Simulation summary

Task: estimate the LAK result for O substituting for S in a sheet of BiSF (25% O) (remark: doubtful).
Answer: electron affinity 5.14 eV